Task: estimate the rev-vdW-DF2 result for Ir(ads) on Ir(111) (I precoverage: 5.8 atoms per nm²) (slab area 1.03 × 10⁻¹⁴ cm² per cell).
Answer: shortest bond from adsorbate Ir to surface Ir 2.59 Å